formula & space group & case & theory & result \\
\hline
CsCl-type RuGa & - & - & DFT-r2SCAN & mean surface energy of the equilibrium shape 1.93 J/m²; flatness of the equilibrium shape 1; elongation of the equilibrium shape 1; sphericity of the equilibrium shape 0.93; formation energy of a 5 nm particle -0.115 eV per atom \\
Sr$_{2}$IrO$_{5}$ & R3 & - & DFT-HSE06 & calculated least direct gap 2.08 eV \\
SiPCl & P6$_{3}$ & - & DFT-r2SCAN & volume 27.7 Å³ per atom \\
trirutile Fe$_{2}$TeO$_{6}$ & - & neutral vacant oxygen site (Va$_{\mathrm{O}}$), oxygen-rich environment & r2SCAN+rVV10 & defect formation energy 2.70 eV \\
LuHf2Pt3SnGeBi & C2221 & (110) surface & DFT-r2SCAN & surface energy 1.57 J/m² \\
Be$_{2}$GaGeSiN$_{5}$ & C222$_{1}$ & - & DFT-r2SCAN & shear modulus 153 GPa; Young's modulus 372 GPa \\
LiAgF$_{4}$ & C2/c & - & DFT-HSE06 & calculated band gap 3.32 eV \\
NaMgAlB$_{26}$C$_{6}$N$_{20}$ & P312 & - & DFT-r2SCAN & shear modulus 83 GPa; Young's modulus 202 GPa \\
HfSeS & P3m1 & - & DFT-r2SCAN & bulk modulus 26 GPa \\
Pt$_{2}$FeAl & I4/mmm & - & DFT-r2SCAN & volume 14.1 Å³ per atom \\
CaMgBe$_{2}$Te$_{4}$ & I$\bar{4}$ & - & r2SCAN+rVV10 & energy of formation -0.81 eV per atom \\
CsCuZrTe3 & Cmcm & - & r2SCAN+rVV10 & energy of formation -0.98 eV per atom \\